Calculated properties

tetragonal Au4NbZn3 (space group P4/mmm) was studied in PET-MAD-S 1.6 (machine-learned potential), where its bulk modulus equals 124 GPa. tetragonal Ba5Bi2OS (space group P4/mmm) was studied in SevenNet-0+D3(BJ) (machine-learned potential), where its bulk modulus equals 32 GPa. CaZn2O3 (space group Immm) was studied in r2SCAN meta-GGA, where its bulk modulus equals 139 GPa. Within r2SCAN meta-GGA, tetragonal CdFe2Ti (space group P4/mmm) (remark: doubtful) is found to have a bulk modulus of 102 GPa. Within MACE-MPA-0 (machine-learned potential), tetragonal CdHg2MgTe4 (space group I-4m2) is found to have a bulk modulus of 34 GPa. cubic F6MnTi (space group Fm-3m) was studied in SOGGA, where its bulk modulus equals 82 GPa. Within SevenNet-0 (machine-learned potential), tetragonal Ge2La2Lu2O (space group I4/mmm) is found to have a bulk modulus of 75 GPa. Within r2SCAN meta-GGA, B1 AsY is found to have a bulk modulus of 82 GPa. tetragonal MnMoTaV (space group P42/mmc) was studied in SevenNet-l3i5 (machine-learned potential), where its bulk modulus equals 218 GPa. monoclinic Pd5Pt4 (space group C2/m) was studied in EAM (force field), where its bulk modulus equals 268 GPa. hexagonal HfMgTe2 (space group P63/mmc) was studied in PET-OMat-S (machine-learned potential), where its bulk modulus equals 66 GPa. Within MACE-MPA-0 (machine-learned potential), rhombohedral Al3Cu3Ni (space group R3m) is found to have a bulk modulus of 118 GPa. tetragonal Cs3O4Ru (space group I4/mmm) was studied in PET-OMat-S (machine-learned potential), where its bulk modulus equals 29 GPa. Ru4Ir5 (space group I4/mmm) was studied in SevenNet-l3i5 (machine-learned potential), where its bulk modulus equals 349 GPa. orthorhombic Ag2HgPbS2Te2 (space group Aem2) was studied in PET-OMat-S (machine-learned potential), where its bulk modulus equals 39 GPa. Within optB88-vdW, 1T-PtS2 is found to have a bulk modulus of 49 GPa. tetragonal CsFI (space group I4/mmm) was studied in GGA-PBEsol, where its bulk modulus equals 18 GPa. Within MACE-MPA-0 (machine-learned potential), Ba2RuCdO6 (space group Fm-3m) is found to have a bulk modulus of 109 GPa. Within r2SCAN meta-GGA, orthorhombic CoGe2Y (space group Cmcm) is found to have a bulk modulus of 114 GPa. Within HSE06 hybrid DFT, orthorhombic AgLa2Mg4Pt (space group Amm2) is found to have a bulk modulus of 54 GPa. tetragonal CuIr3Si4Zr2 (space group P-4m2) was studied in GGA-PBEsol, where its bulk modulus equals 202 GPa. Within PET-OMat-S (machine-learned potential), monoclinic Cu2K2S4Zr (space group C2/m) is found to have a bulk modulus of 46 GPa. Hf2Fe2Zn (space group Immm) was studied in SevenNet-l3i5 (machine-learned potential), where its bulk modulus equals 147 GPa. Within MACE-MPA-0 (machine-learned potential), rhombohedral MgO6Sn2Sr (space group R3) is found to have a bulk modulus of 116 GPa. Within r2SCAN meta-GGA, cubic CoPSe (space group P213) is found to have a bulk modulus of 145 GPa. Within MACE-MPA-0 (machine-learned potential), triclinic F6GeMn (space group P-1) is found to have a bulk modulus of 35 GPa. monoclinic Ag3In3Ni4 (space group P2/m) was studied in MACE-MPA-0 (machine-learned potential), where its bulk modulus equals 85 GPa. orthorhombic NiPt (space group Pmmn) was studied in EAM (force field), where its bulk modulus equals 207 GPa. Li3CuCl4 (space group R3m) was studied in GGA-PBEsol, where its bulk modulus equals 33 GPa. Within MACE-MPA-0+D3(BJ) (machine-learned potential), orthorhombic AlGa3N3P (space group Ima2) is found to have a bulk modulus of 117 GPa. tetragonal MgNa2Se4Si (space group I-42m) was studied in PET-OMat-S (machine-learned potential), where its bulk modulus equals 31 GPa. tetragonal FeGa3Ir2 (space group P4/mmm) was studied in r2SCAN meta-GGA, where its bulk modulus equals 234 GPa.